Computed values

compound & space group & system & theory & remark & result \\
\hline
cubic AuTi & Pm$\bar{3}$m & in the TiFe lattice & EAM (force field) & - & elastic constant C11 338.1 GPa; elastic constant C12 347.8 GPa; elastic constant C44 141.5 GPa \\
LaB2 & I4/mmm & - & PET-OMat-S (machine-learned potential) & doubtful: the cell is unstable against strain in DFT & elastic constant C11 107.9 GPa; elastic constant C12 56.63 GPa; elastic constant C13 15.40 GPa; elastic constant C33 153.8 GPa; elastic constant C44 -39.80 GPa \\